Calculated properties

Mo(CO)6/α-cristobalite SiO2(101) with 4.9 F nm⁻², molecularly adsorbed at 0.61 per nm² by RPA@PBEsol//r2SCAN+rVV10 (remark: not checked against measurements) => adsorption energy (negative if bound) -0.38 eV
fluorinated monoclinic HfO2(-111), with 18.3 F per nm², after 2.3 exchanges per nm² of O for 2 F, one impact of a neutral 25 eV Ar atom, incident along the normal, on a line that passes 1.32 Å from F 1.0 Å above the top and 0.56 Å from Hf 0.5 Å below the top, slab at 0 K, depths below the host's highest atom, negative above it by r2SCAN molecular dynamics (remark: the total energy wasn't well conserved; one trajectory, not a mean) => change in potential energy ΔU at t = 38.1 fs 8.07 eV, change in potential energy ΔU at t = 47.1 fs 5.69 eV, change in potential energy ΔU at t = 56 fs 7.12 eV, change in potential energy ΔU at t = 64.8 fs 7.94 eV, change in potential energy ΔU at t = 73.6 fs 8.07 eV, change in potential energy ΔU at t = 114.3 fs 8.02 eV
wurtzite polymorph of Al0.67Sc0.33N with As substituting for 8.33 of every 100 anions, zero pressure, one Al32Sc16N44As4 SQS by r2SCAN+rVV10 => (Z*_11 + Z*_22)/2 of Al, mean, with axis 3 along c 2.68 e, mean c-axis Born effective charge of Al 2.69 e, (Z*_11 + Z*_22)/2 of Sc, mean, with axis 3 along c 3.07 e, mean c-axis Born effective charge of Sc 3.50 e, (Z*_11 + Z*_22)/2 of N, mean, with axis 3 along c -2.88 e, mean c-axis Born effective charge of N -2.97 e
the reaction Rh(MeCp)(chd)(g) + 63/2 H2O2(g) → Rh(s) + 12 CO2(g) + 39 H2O(g), chd: 1,3-cyclohexadiene by RPBE//rev-vdW-DF2 (remark: this method missed its lab check, putting depositions too far uphill) => ΔE_elec of reaction -100.35 eV, Gibbs free energy of reaction at 200 °C and 1 bar partial pressure of each gas -112.96 eV, Gibbs free energy of reaction at 300 °C and 1 bar partial pressure of each gas -115.45 eV, Gibbs free energy of reaction at 400 °C and 1 bar partial pressure of each gas -117.88 eV
an O vacancy holding one H in amorphous In-Ga-Sn-Zn oxide (In:Ga:Sn:Zn = 2:1:1:2), Fermi level at the conduction band minimum, against ½O2 and ½H2 by HISS (remark: a learned potential made the glass; not checked against measurements; some of its traps are shallow in r2SCAN, and may ionise in a larger cell; at some sites another trap is over 1 eV lower) => site-to-site variation (standard deviation) of ΔH_f for the defect with charge -1 0.56 eV
atomic oxygen occupying a subsurface interstice of cobalt/silicon-terminated CoSi2(110), O coverage 4.9 atoms/nm² (4 per cell), most weakly bound atom at its most stable site 2.15–4.3 Å below the surface, the rest staying adsorbed by r2SCAN+rVV10 on rescaled rev-vdW-DF2 geometries (remark: the same calculation in rev-vdW-DF2 missed its lab check on pure metals) => energy relative to adsorbed O 2.33 eV
bixbyite diindium trioxide, complex formed by Al on the In site and Zn on the In site (Al_In–Zn_In), q = -1, In sites with In–O = 2.18 Å (×6) and In–O = 2.13–2.23 Å (×6), respectively by r2SCAN meta-GGA (remark: such values missed their lab check, which had only other elements) => In 3d core-electron binding energy shift ΔCEBE referenced to defect-free bulk (initial-state model, mean of 2 atoms at a distance of 2.8 Å from the defect centre) -0.41 eV, In 3d core-electron binding energy shift ΔCEBE referenced to defect-free bulk (initial-state model, mean of 2 atoms at a distance of 4.4 Å from the defect centre) -0.24 eV
Ge diffusion along the coincidence interface between Cu (111) and the N-terminated (0001) face of WC-type TaN, near-coincidence 4:3 cell, rotated through 30°, TaN layer under -0.6% and -0.6% in-plane strain by r2SCAN meta-GGA (remark: this method missed its lab check; an idealized interface) => energy difference between substitutional Ge and the most stable state of Ge there 0.00 eV, relative energy of the substitutional Ge–vacancy pair on Cu sites, referenced to the most stable Ge state there 0.25 eV
copper (#225), ordered alloy with titanium at a site fraction x = 1/16 on the copper sublattice, neutral Cu15Ti cell with Im-3m symmetry, [110] tension, lateral contraction and shears free to relax by r2SCAN meta-GGA (remark: not checked against measurements; earlier instabilities weren't tested) => ideal tensile strength (ITS, first local maximum in true stress) 4.46 GPa, engineering strain at the peak of the tensile stress–strain curve 6.2 %, solute-induced relative change in the host's ideal strength in tension -17.9 %
uncovered (111) face of platinum, surface Pt atom (bonded to 9 Pt, and to C of the adsorbate; 0.2 Å above the adsorbate-free surface's top heavy atom; one of 2 alike) beside the adsorbed product of the step Et* → CH2=CH2* + H* (earlier: Et is adsorbed alone), surface coverage 0.94 nm⁻² by r2SCAN ΔSCF on r2SCAN+rVV10 geometries (remark: the program warned about the relaxation's electronic state; the product may have lower forms) => BE(Pt 4f7/2) relative to the Fermi edge with single-line experimental calibration 71.40 eV, platinum 4f7/2 core-electron binding energy shift (ΔCEBE) from the same level in the substrate 0.34 eV, initial-state term of ΔE_B(Pt 4f7/2) relative to the substrate line -0.08 eV, final-state contribution to the Pt 4f7/2 core-level shift relative to the substrate peak 0.42 eV
reaction Si2H6* → 2 SiH3* on Ni/Si-terminated NiSi(111) precovered with 1.3 iPr-amd per nm², 1.54 nm² cell, iPr-amd: N,N'-diisopropylacetamidinate by harmonic transition-state theory on r2SCAN+rVV10//rev-vdW-DF2 (remark: the same calculation in rev-vdW-DF2 missed its lab check on clean surfaces' barriers; an adsorbed state may be short-lived) => log10 of the forward rate constant in s⁻¹ at 200 °C 7.0, log10 of the forward rate constant in s⁻¹ at 300 °C 7.6, log10 of the forward rate constant in s⁻¹ at 400 °C 8.0
wurtzite beryllium monoxide (#186), interstitial Ta atom (Ta_i) by HSE06 hybrid DFT => Ta–O nearest-neighbour bond length for charge +5 1.87 Å, Ta–O nearest-neighbour bond length for charge -1 1.84 Å, Ta–O nearest-neighbour bond length for charge -2 1.97 Å, Ta–O nearest-neighbour bond length for charge -3 2.07 Å, Ta–Be nearest-neighbour bond length for charge -5 1.94 Å